Simulation summary

According to HISS, Ge_Si in the vicinity of the SiO2/Si3N4 heterointerface (0.9 Å into the amorphous SiO2 from interface 2, at a site bonded to 1 N + 3 O) (remark: one site in one model; shallow levels aren't counted) has a stable charge with the Fermi level at the VBM of amorphous Si3N4 of 0.00 e and a stable charge with the Fermi level at the CBM of amorphous Si3N4 of -2 e.